rigid-ion Morse (force field) gives argutite (GeO2) (biaxial ε_∥ = +2%, (110) plane) an E_strain of 14.06 meV/atom and a direction-averaged in-plane stress σ_ip (positive for tension) of 11.56 GPa. DFT-PBEsol gives NaAgAl2S4 (I-4) (biaxial ε_∥ = +2%, (001) plane) an E_strain of 2.166 meV/atom and a direction-averaged in-plane stress σ_ip (positive for tension) of 0.798 GPa. DFT-r2SCAN predicts that ceria (CeO2) (Fm-3m) (biaxial ε_∥ = +2%, (001) plane) has an E_strain of 12.14 meV/atom and a direction-averaged in-plane stress σ_ip (positive for tension) of 7.685 GPa. OFR2 predicts that L12 TiPd3 (Pm-3m) (uniaxial strain ε = -1.5% along [111]) has an E_strain of 3.328 meV/atom and a uniaxial stress (tension positive) of -4.814 GPa.